DFT results

Compound & Symmetry & System & Theory & Remark & Result \\
\hline
β-Si$_3$N$_4$(0001) covered with NH$_2$ (6.0 nm⁻²) and NH (6.0 nm⁻²) & - & band of the antisymmetric N-H stretch of weakly hydrogen-bonded NH2 bonded to Hf and Si (one mode per cell) at the reacting site before the step N-H* + N-HfCl3* → (N)2HfCl2* + HCl (earlier: HfCl4 binds at N-H and loses Cl as HCl), 1.5 nm² surface cell & PBEsol & not checked against measurements & infrared intensity per cell for polarization perpendicular to the surface 13 km/mol \\
Ta & No. 229 & Mg randomly substituted for Ta, N$_{defects}$/N$_{sites}$ = 12.0/100, static ions, directional average & LDA + Kubo-Greenwood on PBEsol geometries & - & residual (zero-temperature) resistivity 55.4 μΩ cm; concentration-normalised residual resistivity of the defects 4.6 μΩ cm per % of sites \\
amorphous gallium zinc oxide with an atomic Ga:Zn ratio of 1:1 & - & Ga atom (bonded to 4 O; 2.92 Å from the defect) at interstitial H (charge +1; as a hydroxyl; nearest metals Zn at 2.3 Å, Ga at 2.6 Å, Ga at 2.6 Å, Zn at 2.6 Å and Zn at 2.7 Å) & r²SCAN & such values missed their lab check; a learned potential made the glass & C_Q(⁷¹Ga) 10.1 MHz; electric field gradient asymmetry parameter 0.75 \\
4H-SiC & - & (B$_{\mathrm{Si}}$ + B$_{\mathrm{Si}}$) complex, 4H polytype, charge -1, C1 symmetry, atom: the defect's B with the longer distance to its nearest C, with 4 C as neighbours & r²SCAN & - & on-site IFC along the stiffest principal axis (rest of the lattice fixed) 19.2 eV/Å²; intermediate principal value of the onsite force-constant tensor Φ$_{ii}$ (all other atoms clamped) 15.5 eV/Å²; self-force constant along the softest principal axis with the rest of the lattice frozen 11.7 eV/Å² \\